DFT results

According to r2SCAN, the (11-20) facet of ordered Cs0.5Na2.5Bi (P3m1) (t_film = 5.4 Å) (remark: doubtful: it includes the strain energy of another functional's geometry) has a surface energy of 0.26 J/m².
At the r2SCAN level, the (110) surface of Ta2NbMo3 (P4/mmm) (9.0 Å film) shows a surface energy of 2.83 J/m².
According to PBEsol, the (11-20) surface of CaZnAsH (R-3m) (8.2 Å film) has a surface energy of 0.73 J/m².
At the HSE06 level, the (11-20) surface of Li3CuCl4 (R3m) (5.7 Å film) shows a surface energy of 0.19 J/m².
At the PET-OMat-S (machine-learned potential) level, the (0 1 0) facet of VTi2Si2Ge (Cmmm) (t_film = 12.8 Å) shows a surface energy of 0.95 J/m².
According to rSCAN, the (0 0 1) facet of aluminum phosphide (P42/mnm) (t_film = 11.7 Å) (remark: doubtful: it includes the strain energy of another functional's geometry) has a surface energy of 0.95 J/m².
According to PET-MAD-S 1.6+D3(BJ) (machine-learned potential), the (1 0 0) facet of CdCa2Sb2 (Cmc21) (t_film = 9.2 Å) has a surface energy of 1.03 J/m².
According to LDA, the (0 0 1) facet of PtScMg (Pnma) (t_film = 4.1 Å) (remark: doubtful: it includes the strain energy of another functional's geometry) has a surface energy of 1.19 J/m².
At the LDA level, the (1 1 0) facet of InIrZrMg (F-43m) (t_film = 4.6 Å) (remark: doubtful: it includes the strain energy of another functional's geometry) shows a surface energy of 1.74 J/m².
At the r2SCAN+SOC level, the (1 1 0) facet of Cu2RhMg3 (P4/mmm) (t_film = 8.9 Å) shows a surface energy of 1.35 J/m².
According to LDA, the (0 0 1) facet of vanadium(III) oxyfluoride (Pnma) (t_film = 10.3 Å) (remark: doubtful: it includes the strain energy of another functional's geometry) has a surface energy of 2.16 J/m².
According to PBEsol, the (0 1 0) facet of ordered Cd0.5Zn0.5O (Pna21) (t_film = 10.3 Å) has a surface energy of 0.92 J/m².
At the r2SCAN+SOC level, the (1 1 0) facet of ZnBa2 (I4/mmm) (t_film = 11.5 Å) (remark: doubtful: it includes the strain energy of another functional's geometry) shows a surface energy of 0.40 J/m².
At the PBEsol level, the (1 1 0) facet of Ga3ZnCo4 (P4/mmm) (t_film = 6.0 Å) shows a surface energy of 1.96 J/m².
At the HSE06 level, the (1 0 0) facet of sodium chromate (I-42m) (t_film = 11.0 Å) shows a surface energy of 0.28 J/m².
At the HSE06 level, the (0 1 0) facet of Zn2SnRb2Te4 (C2/m) (t_film = 6.7 Å) shows a surface energy of 0.27 J/m².